Computed values

## orthorhombic Ge1 Ir2 Sm2 (#71)
r²SCAN results
bulk modulus: 129 GPa